Computed values

DFT-r2SCAN gives a (211)-oriented HfZr₄TiSi₄ surface in P4/m, no. 83 a work function Φ of 3.84 eV.